According to DFT (PBEsol), a neutral W antisite on the Rh site (WRh) (site 2 of 3) in WRh₃ in C2/m (32-atom cell) has a density of states within about 0.4 eV of the Fermi level of 0.745 states/eV per atom.

According to HSE06 hybrid DFT, Ca₅Sn₂Sb in Fmmm has a density of states within about 0.4 eV of the Fermi level of 0.246 states/eV per atom.

According to DFT (PBEsol), an Al-on-Ga substitution (AlGa) (5-fold site) in Ba₂Zn₄Ga₃Ge in C222 (1 in 9) has a density of states within about 0.4 eV of the Fermi level of 0.449 states/eV per atom.

According to DFT (PBEsol), Fe₆BGe₂ in P6̄2m has a density of states within about 0.4 eV of the Fermi level of 0.675 states/eV per atom, a spin polarisation near the Fermi level of -45.35 % and a largest spin moment on one atom of 2.264 μB.

According to HSE06 hybrid DFT, Ga substituting for Sn in Cu2Sn in P4/nmm (1 in 8) has a density of states within about 0.4 eV of the Fermi level of 0.261 states/eV per atom.

According to HSE06 hybrid DFT, a neutral Rh vacancy in Mg2RhAu in P4/mmm (32-atom cell) has a density of states within about 0.4 eV of the Fermi level of 0.241 states/eV per atom.

According to r²SCAN+D3(BJ), Sc₁₀Ge₄N₃ in I4/mmm has a density of states within about 0.4 eV of the Fermi level of 0.572 states/eV per atom.

At the vdW-DF-cx level, Se substituting for Sb in a sheet of GeSbTe3 (1 in 8) shows a density of states within about 0.4 eV of the Fermi level of 0.469 states/eV per atom.

At the HSE06 hybrid DFT level, Y₂FeAl₆ in Fm3̄m (remark: doubtful) shows a density of states within about 0.4 eV of the Fermi level of 0.270 states/eV per atom, a spin polarisation near the Fermi level of -18.66 % and a largest spin moment on one atom of 2.604 μB.

At the DFT (PBEsol) level, the neutral B interstitial (Bᵢ) in Zr₃RhCu₂Al₃ in P31m (27-atom cell) shows a density of states within about 0.4 eV of the Fermi level of 0.650 states/eV per atom.

At the r²SCAN+rVV10 level, Ti5Pt3 in P-4m2 shows a density of states within about 0.4 eV of the Fermi level of 0.762 states/eV per atom.

According to HSE12s, a neutral Ti-site vacancy (VTi) (site 3 of 3) in Ti₆RuAlC₄ in P6̄m2 (48-atom cell) has a density of states within about 0.4 eV of the Fermi level of 0.315 states/eV per atom.

At the HSE03 level, a neutral As-on-Sn antisite (site 3 of 3) in Ba2Au3Sn4As in P-4m2 (30-atom cell) shows a density of states within about 0.4 eV of the Fermi level of 0.347 states/eV per atom.

At the rMGGAC level, Hf₆HgBi₂ in P6̄2m shows a density of states within about 0.4 eV of the Fermi level of 0.486 states/eV per atom.

At the vdW-DF2 level, a Ga-on-Zn substitution (GaZn) in Ca₂Cu₄ZnGe₃ in P4̄m2 (1 in 4) shows a density of states within about 0.4 eV of the Fermi level of 0.399 states/eV per atom.

According to rVV10, Ga substituting for Pt (site 1 of 3) in TaPt3Se6Te2 in P3m1 (1 in 9) has a density of states within about 0.4 eV of the Fermi level of 0.414 states/eV per atom.

At the HISS level, Ta5Nb2MoC8 in Pm shows a density of states within about 0.4 eV of the Fermi level of 0.503 states/eV per atom.

According to rev-vdW-DF2, a neutral Ti antisite on the Te site (TiTe) (next to 3 Hf) in a sheet of Hf₂TiTe₆ (27-atom cell) has a density of states within about 0.4 eV of the Fermi level of 0.658 states/eV per atom.

According to optB88-vdW, YIr₆Ge₃Si in P6̄m2 has a density of states within about 0.4 eV of the Fermi level of 0.369 states/eV per atom.

At the DFT (PBEsol) level, a neutral Ta antisite on the vanadium site (Ta_V) in TaV₂Mn₃ in P4/mmm (24-atom cell) shows a density of states within about 0.4 eV of the Fermi level of 0.491 states/eV per atom.

At the OFR2 level, MgCu2In in P63/mmc shows a density of states within about 0.4 eV of the Fermi level of 0.292 states/eV per atom.

According to HSE06 hybrid DFT, a neutral Cu vacancy (site 4 of 4) in Pt2NiCu5 in Pmmm (32-atom cell) has a density of states within about 0.4 eV of the Fermi level of 0.386 states/eV per atom.

At the r2SCAN meta-GGA level, La₂Cu₃Ga in Fmmm shows a density of states within about 0.4 eV of the Fermi level of 0.779 states/eV per atom.

According to r²SCAN+rVV10, IrRh₂Ni₅ in I4/mmm has a density of states within about 0.4 eV of the Fermi level of 1.181 states/eV per atom, a spin polarisation near the Fermi level of -42.04 % and a largest spin moment on one atom of 0.988 μB.